Compound  Space group  System  Functional  Remark  Result
strontium indium iodide (SrIn2I4)  C2/m, No. 12  (100) facet, 18.2 Å film  HSE  -  surface energy γ 0.03 J m-2
TiW8 intermetallic  I4/mmm, No. 139  (110) facet, 6.7 Å film  r²SCAN  -  mean density of states in a window of roughly ±0.2 eV centred on E_F 0.851 states/eV per atom
gallium iron nitride (Ga3FeN4)  P-43m, No. 215  -  HSE  not the ground state  highest spin magnetic moment among all atomic sites 4.033 μB
IrRhNi2Al4 intermetallic  -  film, in (11-20) orientation,, about 8 Å thick ({110} on the underlying cubic axes)  r²SCAN  -  mean density of states in a window of roughly ±0.2 eV centred on E_F 0.375 states/eV per atom